formula & symmetry & system & theory & remark & result & experiment \\
\hline
Pb1 S1 & - & film, in (001) orientation,, about 15 Å thick, with zinc in place of the outermost lead & HSE & doubtful: so small a gap may close between the k-points & calculated band gap 0.1 eV & - \\
V2N3 & P-3m1 & Mo substituting for V, 1 in 14 & r²SCAN & - & electronic DOS in a window of about ±0.4 eV centered on the Fermi energy 0.453 states/eV per atom & - \\
anticotunnite Rb$_{2}$S (010) & - & t$_{film}$ = 7.6 Å & GGA-PBEsol & - & IP 2.8 eV & - \\
Ge1 Sb2 Te4 & R3m, No. 160 & - & PET-OMAD-S (machine-learned potential) & doubtful: it includes the strain energy of another functional's geometry & E$_{f}$ -0.1 eV atom⁻¹ & Ge1 Sb2 Te4 (phase not stated): formation enthalpy = -92 kJ/mol \\
L10 NiFe & P4/mmm & (110) surface, 7.0 Å film & GGA-PBEsol & - & net spin moment 1.7 μ_B/atom & - \\
Ag1 In1 & - & film, in (100) orientation,, thickness ≈ 7 Å, indices referred to the ordered cell & LDA & - & electronic DOS in a window of about ±0.2 eV centered on the Fermi energy 0.375 states/eV per atom & - \\
ilmenite-type MnNiO$_{3}$ & - & V$_{\mathrm{Mn}}^{×}$ center, 40-atom host supercell & r2SCAN+rVV10 & - & net magnetic moment of the simulation cell (spin only) 7 μB; largest on-site spin moment 2.435 μB & - \\
Nb1 O4 V1 & Imm2, No. 44 & - & r²SCAN & doubtful: it includes the strain energy of another functional's geometry & E$_{f}$ -2.7 eV atom⁻¹ & - \\
ordered In$_{0.2}$Ga$_{0.8}$P & Cm, No. 8 & V$_{\mathrm{P}}^{×}$ center (site 4 of 5), 30-atom host supercell & GGA-PBEsol & doubtful & net magnetic moment of the simulation cell (spin only) 0.112 μB; largest on-site spin moment 0.016 μB & - \\
Co1 Ni3 Si8 & Pm$\bar{3}$m, No. 221 & As$_{\mathrm{Si}}$ center, dopant: As, 6.25% & LDA & - & electronic DOS in a window of about ±0.4 eV centered on the Fermi energy 0.231 states/eV per atom & - \\
3R-WS2 & R3m & sheet, 2 layers & PBE+D3(BJ) & doubtful & E$_{vac}$ − E$_{CBM}$ 3.9 eV & - \\
Na1 O2 Ti1 & R3m, No. 160 & Pb$_{\mathrm{Ti}}$ center, 1 of 7 replaced & LDA & doubtful: it includes the strain energy of another functional's geometry & ΔE$_{sub}$ 6.2 eV & - \\